Computed values

crystal & space group & case & functional & remark & mean distance from O to 4 Si neighbours (for the defect's O) [Å] \\
\hline
4H-SiC & P6₃mc, no. 186 & interstitial oxygen atom (Oᵢ), polytype 4H, total charge Q = -2, local symmetry C_3v & RPBE at r²SCAN's lattice & further local modes may be missing & 1.797 \\